DFT results

Compound; Space group; System; Method; Remark; Result
PbCd5Te6; R3; -; DFT-r2SCAN; -; "average high-frequency dielectric constant 7.613; mean long-wavelength refractive index 2.759"
Sc2NbB6; #191; -; DFT-PBEsol; -; resistivity ρ at 300 K 7.8 uOhm cm
Sc2Se2Te; #71; at 1 GPa; DFT-HSE06; -; calculated energy band gap 1.36 eV
Ga3AlPSb3; #8; -; DFT-PBEsol; -; "G_Hill 33.24 GPa; VRH Young's modulus 83.68 GPa; VRH Poisson's ratio 0.259; empirically estimated Vickers hardness 5.019 GPa; polycrystalline longitudinal elastic wave velocity vl 4.527 km/s; polycrystalline shear wave velocity 2.583 km/s"
Al4GaN5; Immm; -3.6% biaxial strain in the (001) plane; r2SCAN+D4; without LO-TO splitting; highest-frequency Γ mode without LO–TO splitting 840 cm-1
LiSnAs; R-3m; -2% biaxial strain in the (10-10) plane; PET-OMAD-S (machine-learned potential); -; V/N 21.3 Å^3/atom
Mg2Hg2S2SeTe; Cm; -; r2SCAN+D4+SOC; -; V/N 27.1 Å^3/atom
SrGa2O4; P21/m; on the lattice of SrIn2O4; DFT-PBEsol; -; "wavenumber of the lowest-lying optical phonon at the Brillouin zone centre (negative if imaginary) -149.7 cm-1; average high-frequency dielectric constant 4.205; mean long-wavelength refractive index 2.050"